{"compound": "P-3m1 hafnium ditelluride (0001)/Fm-3m lead sulfide (110) junction", "method": "r2SCAN+rVV10", "remark": "this method failed a lab check: work of separation", "interfacial work of separation [J/m2]": 0.32}
{"compound": "Pm-3m cesium lead fluoride (100)/I-42d cadmium silicon arsenide (110) junction", "method": "r2SCAN+rVV10", "interfacial work of separation [J/m2]": 0.50, "smallest cross-interface atomic separation [Å]": 1.65, "interfacial dipole shift [eV]": -1.69}
{"compound": "tantalum(110) on a molybdenum disilicide-type tungsten disilicide (101) substrate", "method": "r2SCAN+rVV10", "remark": "this method failed its lab check", "interfacial work of separation [J/m2]": 4.32, "adhesion work (no more than twice the surface energy of the metal) [J/m2]": 4.32, "equilibrium contact angle [degrees]": 59}
{"compound": "P4/nmm tin monoxide (001)/Pnma calcium manganite (010) junction", "method": "r2SCAN+rVV10", "interfacial work of separation [J/m2]": 0.90, "smallest cross-interface atomic separation [Å]": 2.65, "interfacial dipole shift [eV]": -2.37}
{"compound": "Fm-3m lead selenide (110)/Pca2_1 zirconia(110) junction", "method": "r2SCAN+rVV10", "interfacial work of separation [J/m2]": 0.80, "smallest cross-interface atomic separation [Å]": 2.33, "interfacial dipole shift [eV]": 0.67}
{"compound": "gold(001) on a zirconia(001) (tetragonal zirconia type) substrate", "method": "r2SCAN+rVV10", "remark": "this method failed a lab check: a work of adhesion's change between two substrates", "interfacial work of separation [J/m2]": 0.65, "adhesion work (no more than twice the surface energy of the metal) [J/m2]": 0.65, "equilibrium contact angle [degrees]": 122}
{"compound": "yttrium(0001) on a rock salt-type titanium carbide (001) substrate", "method": "r2SCAN+rVV10", "interfacial work of separation [J/m2]": 2.77, "adhesion work (no more than twice the surface energy of the metal) [J/m2]": 2.42, "equilibrium contact angle [degrees]": 0, "interfacial spacing d [Å]": 2.11}
{"compound": "Sb(0001) on TiSi(210) (FeB structure)", "method": "r2SCAN+rVV10", "interfacial work of separation [J/m2]": 0.96, "adhesion work (no more than twice the surface energy of the metal) [J/m2]": 0.60, "equilibrium contact angle [degrees]": 0, "interfacial spacing d [Å]": 2.22}
{"compound": "I-42d magnesium germanium phosphide (110)/Fm-3m calcium fluoride (111) junction", "method": "r2SCAN+rVV10", "interfacial work of separation [J/m2]": 0.46, "smallest cross-interface atomic separation [Å]": 1.92, "interfacial dipole shift [eV]": 0.94}
{"compound": "C2/c calcium dialuminate (100)/P2_12_12_1 barium germanate (001) junction", "method": "r2SCAN+rVV10", "interfacial work of separation [J/m2]": 1.12, "smallest cross-interface atomic separation [Å]": 1.82, "interfacial dipole shift [eV]": 1.09}
{"compound": "Fm-3m ThGe(100)/Pnnm iron diphosphide (001) junction", "method": "r2SCAN+rVV10", "remark": "this method failed a lab check: work of separation", "interfacial work of separation [J/m2]": 2.54}
{"compound": "R-3 ZnPdF6(01-12)/Pnnm iron diarsenide (010) junction", "method": "r2SCAN+rVV10", "interfacial work of separation [J/m2]": 1.40, "smallest cross-interface atomic separation [Å]": 1.79, "interfacial dipole shift [eV]": 2.75}
{"compound": "I-42d cadmium tin phosphide (100)/Fm-3m rubidium iodide (100) junction", "method": "r2SCAN+rVV10", "interfacial work of separation [J/m2]": 0.21, "smallest cross-interface atomic separation [Å]": 2.90, "interfacial dipole shift [eV]": 1.01}
{"compound": "iridium(001) on a C40-type vanadium disilicide (11−21) substrate", "method": "r2SCAN+rVV10", "remark": "this method failed its lab check", "interfacial work of separation [J/m2]": 5.20, "adhesion work (no more than twice the surface energy of the metal) [J/m2]": 5.20, "equilibrium contact angle [degrees]": 62}
{"compound": "R3m germanium telluride (11-20)/I-42d silver gallium telluride (110) junction", "method": "r2SCAN+rVV10", "interfacial work of separation [J/m2]": 0.68, "smallest cross-interface atomic separation [Å]": 2.64, "interfacial dipole shift [eV]": 0.05}
{"compound": "R-3m MgAl2Se4(0001)/Pnma yttrium fluoride (101) junction", "method": "r2SCAN+rVV10", "interfacial work of separation [J/m2]": 0.28, "smallest cross-interface atomic separation [Å]": 2.92, "interfacial dipole shift [eV]": -0.38}
{"compound": "R-3m RbNdS2(0001)/P6_3/mmc tungsten diselenide (0001) junction", "method": "r2SCAN+rVV10", "interfacial work of separation [J/m2]": 0.19, "smallest cross-interface atomic separation [Å]": 3.46, "interfacial dipole shift [eV]": -1.51}
{"compound": "P4_2/mnm germanium dioxide (110)/Fm-3m cesium hexafluorogermanate (110) junction", "method": "r2SCAN+rVV10", "interfacial work of separation [J/m2]": 0.60, "smallest cross-interface atomic separation [Å]": 2.03, "interfacial dipole shift [eV]": 2.91}
{"compound": "bismuth(0001) on a rock salt-type potassium bromide (001) substrate", "method": "r2SCAN+rVV10", "remark": "this method failed a lab check: a work of adhesion's change between two substrates", "interfacial work of separation [J/m2]": 0.19, "adhesion work (no more than twice the surface energy of the metal) [J/m2]": 0.19, "equilibrium contact angle [degrees]": 113}
{"compound": "I4_1/amd Mg2NF(001)/I4mm PZT 50/50 (110) [perovskite (100)] junction", "method": "r2SCAN+rVV10", "interfacial work of separation [J/m2]": 2.73, "smallest cross-interface atomic separation [Å]": 1.99, "interfacial dipole shift [eV]": -0.78}
{"compound": "Pbca hafnium oxide (010)/P4_2/nmc zirconia(001) junction", "method": "r2SCAN+rVV10", "interfacial work of separation [J/m2]": 3.68, "smallest cross-interface atomic separation [Å]": 2.00, "interfacial dipole shift [eV]": 0.04}
{"compound": "nickel(111) on a W-terminated CuAl2-type ditungsten boride (001) substrate", "method": "r2SCAN+rVV10", "remark": "this method failed its lab check", "interfacial work of separation [J/m2]": 5.59, "adhesion work (no more than twice the surface energy of the metal) [J/m2]": 4.94, "equilibrium contact angle [degrees]": 0}
{"compound": "zinc(0001) on a Ta-terminated ε-Fe2N-type ditantalum nitride (10−11) substrate", "method": "r2SCAN+rVV10", "interfacial work of separation [J/m2]": 3.19, "adhesion work (no more than twice the surface energy of the metal) [J/m2]": 1.15, "equilibrium contact angle [degrees]": 0, "interfacial spacing d [Å]": 1.67}
{"compound": "Pm-3m TiTc(110)/Cc copper germanium sulfide (010) junction", "method": "r2SCAN+rVV10", "remark": "this method failed a lab check: work of separation", "interfacial work of separation [J/m2]": 3.12}
{"compound": "Fm-3m LaTe(100) on I-42m Cu2ZnGeS4(001)", "method": "r2SCAN+rVV10", "remark": "this method failed a lab check: work of separation", "interfacial work of separation [J/m2]": 1.50}
{"compound": "I-42d magnesium germanium phosphide (110)/I-42d silver aluminum selenide (110) junction", "method": "r2SCAN+rVV10", "interfacial work of separation [J/m2]": 1.45, "min. cross-interface atomic distance [Å]": 2.33, "potential step due to the interface dipole [eV]": -0.19}
{"compound": "Fm-3m NdS(100) on Pnma GeSe(001)", "method": "r2SCAN+rVV10", "remark": "this method failed a lab check: work of separation", "interfacial work of separation [J/m2]": 0.71}
{"compound": "Pm-3m ruthenium aluminide (111)/Pnma copper antimony disulfide (001) junction", "method": "r2SCAN+rVV10", "remark": "this method failed a lab check: work of separation", "interfacial work of separation [J/m2]": 2.99}
{"compound": "P6/mmm NbAu2(10-10)/Cmcm magnesium dititanate (001) junction", "method": "r2SCAN+rVV10", "remark": "this method failed a lab check: work of separation", "interfacial work of separation [J/m2]": 2.60}
{"compound": "Ga(010) on NaTaO3(001) (orthorhombic perovskite structure)", "method": "r2SCAN+rVV10", "remark": "this method failed a lab check: a work of adhesion's change between two substrates", "interfacial work of separation [J/m2]": 0.86, "adhesion work (no more than twice the surface energy of the metal) [J/m2]": 0.86, "equilibrium contact angle [degrees]": 111}
{"compound": "P-6m2 molybdenum monocarbide (10-11)/P4/nmm bismuth oxyfluoride (001) junction", "method": "r2SCAN+rVV10", "remark": "this method failed a lab check: work of separation", "interfacial work of separation [J/m2]": 1.28}
{"compound": "Pnma platinum silicide (100)/F-43m gallium antimonide (110) junction", "method": "r2SCAN+rVV10", "remark": "this method failed a lab check: work of separation", "interfacial work of separation [J/m2]": 1.56}